{"formula": "WRh2", "sg": "Immm", "xc": "PET-OMat-S (machine-learned potential)", "isotropic shear modulus μ (Hill approximation) [GPa]": 119.7, "isotropic Young's modulus in the Voigt–Reuss–Hill (VRH) scheme [GPa]": 311.2, "Voigt-Reuss-Hill Poisson ratio ν_VRH": 0.300, "isotropic aggregate VP [km s⁻¹]": 5.337, "polycrystalline shear wave velocity [km s⁻¹]": 2.851, "Debye temperature from elastic constants [K]": 387.5}